Calculated properties

glassy Hf$_{13.4}$Al$_{12}$Si$_{9.9}$O$_{64.7}$ by r2SCAN with HSE06's shift (remark: a learned potential made the glass) → calculated Tauc-plot optical bandgap 5.992 eV, n (λ = 633 nm) 1.779
amorphous Si9Se73Te18 by r2SCAN with HSE06's shift (remark: a learned potential made the glass; this method failed a lab check: Tauc gap, between like materials) → calculated Tauc-plot optical bandgap 1.055 eV
glassy Ti$_{17}$Ta$_{11.5}$Al$_{3.5}$O$_{68}$ by r2SCAN with HSE06's shift (remark: a learned potential made the glass) → calculated Tauc-plot optical bandgap 4.302 eV, n (λ = 633 nm) 2.168
glassy Si$_{20.9}$Al$_{18.5}$O$_{43.1}$N$_{17.6}$ by r2SCAN with HSE06's shift (remark: a learned potential made the glass) → calculated Tauc-plot optical bandgap 5.332 eV, n (λ = 633 nm) 1.729
glassy germanium-silicon-tellurium (32 at.% Ge, 18 at.% Si and 50 at.% Te) by r2SCAN with HSE06's shift (remark: a learned potential made the glass; this method failed a lab check: Tauc gap, between like materials) → calculated Tauc-plot optical bandgap 0.734 eV
glassy Si$_{23.2}$P$_{7}$Ca$_{3}$O$_{66.8}$ by r2SCAN with HSE06's shift (remark: a learned potential made the glass) → calculated Tauc-plot optical bandgap 7.448 eV, n (λ = 633 nm) 1.498
glassy Al$_{22}$Si$_{11.9}$Mg$_{4.6}$O$_{61.5}$ by r2SCAN with HSE06's shift (remark: a learned potential made the glass) → calculated Tauc-plot optical bandgap 5.855 eV, n (λ = 633 nm) 1.602
glassy Si$_{17.5}$Al$_{9}$Zn$_{8.2}$Ba$_{4.3}$O$_{61}$ by r2SCAN with HSE06's shift (remark: a learned potential made the glass) → calculated Tauc-plot optical bandgap 5.137 eV, n (λ = 633 nm) 1.620
glassy gallium-arsenic-antimony-selenium (25 at.% Ga, 13 at.% As, 7 at.% Sb and 55 at.% Se) by r2SCAN with HSE06's shift (remark: a learned potential made the glass; this method failed a lab check: Tauc gap, between like materials) → calculated Tauc-plot optical bandgap 1.458 eV
glassy Hf$_{15.9}$La$_{8}$Ti$_{7.6}$Si$_{3.1}$O$_{65.3}$ by r2SCAN with HSE06's shift (remark: a learned potential made the glass) → calculated Tauc-plot optical bandgap 4.444 eV, n (λ = 633 nm) 2.109
glassy Si$_{22.3}$Al$_{18.2}$O$_{34.5}$N$_{25}$ by r2SCAN with HSE06's shift (remark: a learned potential made the glass) → calculated Tauc-plot optical bandgap 5.112 eV, n (λ = 633 nm) 1.766
glassy germanium-antimony-selenium (37 at.% Ge, 31 at.% Sb and 32 at.% Se) by r2SCAN with HSE06's shift (remark: a learned potential made the glass; this method failed a lab check: Tauc gap, between like materials) → calculated Tauc-plot optical bandgap 0.401 eV
glassy Si$_{25.1}$Mg$_{18.2}$O$_{33.5}$N$_{23.3}$ by r2SCAN with HSE06's shift (remark: a learned potential made the glass) → calculated Tauc-plot optical bandgap 4.941 eV, n (λ = 633 nm) 1.782
amorphous Zr66Y23Nb11 oxide by r2SCAN with HSE06's shift (remark: a learned potential made the glass) → calculated Tauc-plot optical bandgap 4.617 eV, n (λ = 633 nm) 2.163
glassy antimony-tellurium-selenium (33 at.% Sb, 42 at.% Te and 25 at.% Se) by r2SCAN with HSE06's shift (remark: a learned potential made the glass; this method failed a lab check: Tauc gap, between like materials) → calculated Tauc-plot optical bandgap 0.762 eV
glassy silicon-selenium (6 at.% Si and 94 at.% Se) by r2SCAN with HSE06's shift (remark: a learned potential made the glass; this method failed a lab check: Tauc gap, between like materials) → calculated Tauc-plot optical bandgap 1.509 eV